Simulation summary

Within r²SCAN, Zn6Ir5 [No. 166] is found to have a total magnetic moment per atom of 0.00 μB/atom. Rb3CsCl4 [No. 166] was studied in r2SCAN+rVV10, where its total magnetic moment per atom equals 0.00 μB/atom. chalcopyrite copper gallium sulfide was studied in HSEsol, where its total magnetic moment per atom equals 0.00 μB/atom. GaNiNd2O6 [No. 2] was studied in r2SCAN+U (remark: 4f moments left out), where its total magnetic moment per atom equals 0.10 μB/atom. CoTa8Te [No. 59] was studied in r2SCAN+rVV10, where its total magnetic moment per atom equals 0.00 μB/atom. cesium orthoborate [No. 176] was studied in r2SCAN+rVV10, where its total magnetic moment per atom equals 0.00 μB/atom. Within r2SCAN+U, dibarium ferrite [No. 166] is found to have a total magnetic moment per atom of 0.00 μB/atom. Cu3Li2NaO6 [No. 12] was studied in r²SCAN, where its total magnetic moment per atom equals 0.00 μB/atom.